Simulation summary

## WReTe4 [P-1]
HSE06+D3(BJ) results
remark: doubtful: it includes the strain energy of another functional's geometry
formation energy: -0.09 eV per atom

## orthorhombic Mg2RhSr [Cmcm, orthorhombic], calcium substitutional on magnesium (Ca_Mg), substituted fraction x = 1/16
r2SCAN+SOC results
DOS within ~0.4 eV of EF: 0.493 states/eV per atom

## rhombohedral CTaTiZn [R3m, rhombohedral]
HISS+SOC results
computed bandgap energy: 0.00 eV

## TaRh2 [Cmcm], (001) surface, 9.7 Å film
MACE-MPA-0 (machine-learned potential) results
surface energy σ: 2.35 J/m²